Computed values

| formula | case | theory | result |
|---|---|---|---|
| FrLuS2 | slab cut parallel to the (11-20) plane, thickness: approx. 8 Å, indexing: ordered cell | hybrid DFT (HSE06) | electron affinity 1.57 eV |
| HfTaS2Se2 | Ti_Hf in a sheet, 1 in every 6 substituted | DFT (LDA) | calculated gap between filled and empty levels 0.000 eV |